{"compound": "SrCoO2F", "space_group": "Pnma", "method": "r²SCAN+U", "ρ [g cm⁻³]": 5.19, "decomposition energy ΔEd (compound minus competing phases) [meV per atom]": 35}
{"compound": "Bi₂ZnZrO₆", "space_group": "P2₁, No. 4", "method": "r²SCAN+rVV10", "ρ [g cm⁻³]": 8.12, "decomposition energy ΔEd (compound minus competing phases) [meV per atom]": 59, "cohesion energy [eV/atom]": 5.07}
{"compound": "Ni₂Th₇N₅", "space_group": "Cmmm, No. 65", "method": "DFT-r2SCAN", "ρ [g cm⁻³]": 11.74, "decomposition energy ΔEd (compound minus competing phases) [meV per atom]": 35, "cohesion energy [eV/atom]": 6.66, "density of states at the Fermi level [per eV per atom]": 0.62}
{"compound": "Au₂RuO₃", "space_group": "C2/m, No. 12", "method": "DFT-r2SCAN", "ρ [g cm⁻³]": 10.57, "decomposition energy ΔEd (compound minus competing phases) [meV per atom]": 182, "cohesion energy [eV/atom]": 4.07}